r2SCAN predicts that Zn3RhSr2 in Pmm2, #25 has a bulk modulus of 47 GPa.